HSE06 on r2SCAN geometries run on low-density amorphous InGaZnO4 (4.75 g/cm³), Zn atom (neighbours O at 1.86, 1.95, 2.00 and 2.18 Å; nearest metal Ga at 2.86 Å; 4.53 Å from the defect) at interstitial H (charge 0; as H on metal; nearest metals Zn at 1.6 Å, In at 2.1 Å, Zn at 3.2 Å, In at 3.5 Å and Ga at 3.6 Å) (remark: a learned potential made the glass; the structure isn't a minimum in HSE06; the isotropic part lacks core polarization; this form is never the stable one in HSE06) finished: isotropic ⁶⁷Zn hyperfine coupling constant = -2.8 MHz, zinc-67 principal hyperfine parameter A of smallest magnitude = -0.9 MHz, ⁶⁷Zn HFC tensor principal value of intermediate magnitude = -3.3 MHz, ⁶⁷Zn hyperfine principal value (largest in magnitude) = -4.4 MHz
r²SCAN run on amorphous InZnO_x (In/Zn = 1/3), Zn atom (neighbours O at 1.98, 2.04, 2.09 and 2.35 Å; nearest metal Zn at 2.76 Å; 1.94 Å from the defect) at an O vacancy (charge +1; the missing O was bonded to 1 In and 3 Zn; nearest metals Zn at 1.9 Å, Zn at 1.9 Å, Zn at 2.5 Å, In at 2.6 Å and In at 3.3 Å) (remark: not checked against measurements; a learned potential made the glass; it may ionize in a larger cell; the isotropic part lacks core polarization; this form is never the stable one in HSE06) finished: isotropic ⁶⁷Zn hyperfine coupling constant = 192 MHz, zinc-67 principal hyperfine parameter A of smallest magnitude = 186 MHz, ⁶⁷Zn HFC tensor principal value of intermediate magnitude = 187 MHz, ⁶⁷Zn hyperfine principal value (largest in magnitude) = 203 MHz
HSE06 on r2SCAN geometries run on amorphous mixed oxide of indium, gallium and zinc in the atomic proportions 1:3:6, Zn atom (neighbours O at 1.84, 1.90 and 1.98 Å; nearest metal Ga at 2.68 Å; 2.21 Å from the defect) at an O vacancy (charge +1; the missing O was bonded to 2 Ga and 2 Zn; nearest metals Ga at 1.8 Å, Zn at 2.2 Å, Zn at 2.4 Å, Ga at 3.0 Å and Zn at 3.1 Å) (remark: not checked against measurements; a learned potential made the glass; it may ionize in a larger cell; the isotropic part lacks core polarization; this form is never the stable one in HSE06) finished: isotropic ⁶⁷Zn hyperfine coupling constant = 23.5 MHz, zinc-67 principal hyperfine parameter A of smallest magnitude = 17.8 MHz, ⁶⁷Zn HFC tensor principal value of intermediate magnitude = 19.5 MHz, ⁶⁷Zn hyperfine principal value (largest in magnitude) = 33.0 MHz
LAK on r2SCAN geometries run on amorphous GaZnO_x (Ga/Zn = 1/1), Zn atom (neighbours O at 1.90, 1.92 and 2.00 Å; nearest metal Ga at 2.63 Å; 4.88 Å from the defect) at an O vacancy holding one H (charge 0; as H on metal; the missing O was bonded to 1 Ga and 2 Zn; nearest metals Zn at 1.5 Å, Zn at 2.1 Å, Ga at 2.7 Å, Ga at 3.0 Å and Ga at 3.4 Å) (remark: not checked against measurements; a learned potential made the glass; the isotropic part lacks core polarization; this form is never the stable one in HSE06) finished: isotropic ⁶⁷Zn hyperfine coupling constant = 162 MHz, zinc-67 principal hyperfine parameter A of smallest magnitude = 147 MHz, ⁶⁷Zn HFC tensor principal value of intermediate magnitude = 152 MHz, ⁶⁷Zn hyperfine principal value (largest in magnitude) = 186 MHz
LAK on r2SCAN geometries run on amorphous Ga-Zn oxide (Ga:Zn = 1:5), Zn atom (neighbours O at 1.94, 1.95, 2.09 and 2.26 Å; nearest metal Zn at 2.78 Å; 2.32 Å from the defect) at an O vacancy (charge +1; the missing O was bonded to 4 Zn; nearest metals Zn at 1.8 Å, Zn at 2.3 Å, Zn at 2.5 Å, Zn at 2.7 Å and Zn at 3.1 Å) (remark: not checked against measurements; a learned potential made the glass; it may ionize in a larger cell; the isotropic part lacks core polarization; this form is never the stable one in HSE06) finished: isotropic ⁶⁷Zn hyperfine coupling constant = 5.5 MHz, zinc-67 principal hyperfine parameter A of smallest magnitude = 3.2 MHz, ⁶⁷Zn HFC tensor principal value of intermediate magnitude = 4.5 MHz, ⁶⁷Zn hyperfine principal value (largest in magnitude) = 8.8 MHz
HSE06 on r2SCAN geometries run on amorphous mixed oxide of indium, gallium and zinc in the atomic proportions 1:1:2, Zn atom (neighbours O at 1.97, 1.98 and 2.01 Å; nearest metal Zn at 2.74 Å; 1.86 Å from the defect) with the most spin in its sphere at an O vacancy (charge +1; the missing O was bonded to 1 In, 1 Ga and 2 Zn; nearest metals Zn at 1.9 Å, Zn at 1.9 Å, In at 2.2 Å, Ga at 2.9 Å and Ga at 3.6 Å) (remark: not checked against measurements; a learned potential made the glass; it may ionize in a larger cell; the isotropic part lacks core polarization; this form is never the stable one in HSE06) finished: isotropic ⁶⁷Zn hyperfine coupling constant = 254 MHz, zinc-67 principal hyperfine parameter A of smallest magnitude = 244 MHz, ⁶⁷Zn HFC tensor principal value of intermediate magnitude = 247 MHz, ⁶⁷Zn hyperfine principal value (largest in magnitude) = 273 MHz
HSE06 on r2SCAN geometries run on amorphous GaZnO_x (Ga/Zn = 1/2), Zn atom (neighbours O at 1.96, 1.96, 2.06 and 2.07 Å; nearest metal Zn at 2.88 Å; 4.1 Å from the defect) at an O vacancy (charge +1; the missing O was bonded to 1 Ga and 3 Zn; nearest metals Ga at 1.9 Å, Zn at 2.2 Å, Zn at 2.3 Å, Zn at 2.5 Å and Zn at 3.5 Å) (remark: not checked against measurements; a learned potential made the glass; it may ionize in a larger cell; the isotropic part lacks core polarization; this form is never the stable one in HSE06) finished: isotropic ⁶⁷Zn hyperfine coupling constant = 13.2 MHz, zinc-67 principal hyperfine parameter A of smallest magnitude = 12.7 MHz, ⁶⁷Zn HFC tensor principal value of intermediate magnitude = 13.0 MHz, ⁶⁷Zn hyperfine principal value (largest in magnitude) = 13.9 MHz